formula; space group; theory; result
AuTl2 intermetallic; I4/mcm, No. 140; r2SCAN; "V_zz(Au) -20.7 ×10²¹ V/m²; Au quadrupolar asymmetry parameter η_Q 0.00; size of the Au NMR quadrupolar coupling C_Q 273 MHz; position of the highest-frequency peak in the gold NQR spectrum 137 MHz"
cesium mercury cadmium bromide (Cs2HgCdBr6); P2_1/c, No. 14; r²SCAN+rVV10; "V_zz(Hg) -12.7 ×10²¹ V/m²; Hg quadrupolar asymmetry parameter η_Q 0.58"
V6PtGa; Amm2; r2SCAN; "V_zz(Pt) 0.43 ×10²¹ V/m²; Pt quadrupolar asymmetry parameter η_Q 0.70"
MgPt2Zn5 intermetallic; Immm, No. 71; r2SCAN; "V_zz(Pt) 4.02 ×10²¹ V/m²; Pt quadrupolar asymmetry parameter η_Q 0.44"
AuAlSe2; I-42m; r²SCAN+rVV10; "V_zz(Au) -50.2 ×10²¹ V/m²; Au quadrupolar asymmetry parameter η_Q 0.61; size of the Au NMR quadrupolar coupling C_Q 664 MHz; position of the highest-frequency peak in the gold NQR spectrum 352 MHz"
AgHg3Cl8; P-1; r²SCAN+rVV10; "V_zz(Ag) -6.29 ×10²¹ V/m²; Ag quadrupolar asymmetry parameter η_Q 0.21"
Ag2AuGa; Pnma; r2SCAN; "V_zz(Au) 20.4 ×10²¹ V/m²; Au quadrupolar asymmetry parameter η_Q 0.26; size of the Au NMR quadrupolar coupling C_Q 270 MHz; position of the highest-frequency peak in the gold NQR spectrum 136 MHz"
PtAgB; R-3m; r2SCAN; "V_zz(Pt) -16.9 ×10²¹ V/m²; Pt quadrupolar asymmetry parameter η_Q 0.00"
TiRhAuZn intermetallic; P4mm, No. 99; r2SCAN; "V_zz(Au) -5.40 ×10²¹ V/m²; Au quadrupolar asymmetry parameter η_Q 0.00; size of the Au NMR quadrupolar coupling C_Q 71.4 MHz; position of the highest-frequency peak in the gold NQR spectrum 35.7 MHz"
rubidium gold titanium sulfide (Rb2Au2TiS4); P4_2/mcm, No. 132; r²SCAN+rVV10; "V_zz(Au) -11.0 ×10²¹ V/m²; Au quadrupolar asymmetry parameter η_Q 0.25"
sodium strontium iridium chloride (NaSrIrCl6); P-31c, No. 163; r²SCAN+rVV10; "V_zz(Ir) -0.44 ×10²¹ V/m²; Ir quadrupolar asymmetry parameter η_Q 0.00; size of the Ir NMR quadrupolar coupling C_Q 8.78 MHz; position of the highest-frequency peak in the iridium NQR spectrum 4.39 MHz"
BaAuSeF; Cmme, No. 67; r2SCAN; "V_zz(Au) -38.8 ×10²¹ V/m²; Au quadrupolar asymmetry parameter η_Q 0.66"
C8H6Br2HgN4; P2_1/c, No. 14; r²SCAN+rVV10; "V_zz(Hg) -34.9 ×10²¹ V/m²; Hg quadrupolar asymmetry parameter η_Q 0.68; size of the Hg NMR quadrupolar coupling C_Q 327 MHz; position of the highest-frequency peak in the mercury NQR spectrum 176 MHz"
CaIr2Zn9 intermetallic; I4_1/amd, No. 141; r2SCAN; "V_zz(Ir) 13.8 ×10²¹ V/m²; Ir quadrupolar asymmetry parameter η_Q 0.79"
hafnium iridium boride (HfIr3B4); P6_3/m, No. 176; r2SCAN; "V_zz(Ir) 10.8 ×10²¹ V/m²; Ir quadrupolar asymmetry parameter η_Q 0.48"
lithium hafnium iridium oxide (Li4HfIrO6); C2, No. 5; r2SCAN; "V_zz(Hf) -4.27 ×10²¹ V/m²; Hf quadrupolar asymmetry parameter η_Q 0.30; size of the Hf NMR quadrupolar coupling C_Q 348 MHz; position of the highest-frequency peak in the hafnium NQR spectrum 73.9 MHz; V_zz(Ir) -34.0 ×10²¹ V/m²; Ir quadrupolar asymmetry parameter η_Q 0.49"
PdPtSn2 intermetallic; P2_1/m, No. 11; r2SCAN; "V_zz(Pt) 13.2 ×10²¹ V/m²; Pt quadrupolar asymmetry parameter η_Q 0.46"
Pd6PtGa intermetallic; P4/mmm, No. 123; r2SCAN; "V_zz(Pt) -7.52 ×10²¹ V/m²; Pt quadrupolar asymmetry parameter η_Q 0.00"
Sr4Pd3Pt intermetallic; Pmm2, No. 25; r2SCAN; "V_zz(Pt) 17.1 ×10²¹ V/m²; Pt quadrupolar asymmetry parameter η_Q 0.64"
Ru2Rh6Pt intermetallic; C2/m, No. 12; r2SCAN; "V_zz(Pt) -1.38 ×10²¹ V/m²; Pt quadrupolar asymmetry parameter η_Q 0.06"
SrRu2IrGa4 intermetallic; R-3m, No. 166; r2SCAN; "V_zz(Ir) -5.01 ×10²¹ V/m²; Ir quadrupolar asymmetry parameter η_Q 0.00; size of the Ir NMR quadrupolar coupling C_Q 98.8 MHz; position of the highest-frequency peak in the iridium NQR spectrum 49.4 MHz"
Hf6IrIn2 intermetallic; P-62m, No. 189; r2SCAN; "V_zz(Ir) 51.7 ×10²¹ V/m²; Ir quadrupolar asymmetry parameter η_Q 0.00; size of the Ir NMR quadrupolar coupling C_Q 1021 MHz; position of the highest-frequency peak in the iridium NQR spectrum 511 MHz"
LaZrTaIr2; I-4m2; r2SCAN; "V_zz(Ir) -23.3 ×10²¹ V/m²; Ir quadrupolar asymmetry parameter η_Q 0.46; size of the Ir NMR quadrupolar coupling C_Q 459 MHz; position of the highest-frequency peak in the iridium NQR spectrum 238 MHz"
K3Os(SO2)(CN)4·H2O; P-1; r²SCAN+rVV10; "V_zz(Os) 37.0 ×10²¹ V/m²; Os quadrupolar asymmetry parameter η_Q 0.99; size of the Os NMR quadrupolar coupling C_Q 768 MHz; position of the highest-frequency peak in the osmium NQR spectrum 443 MHz"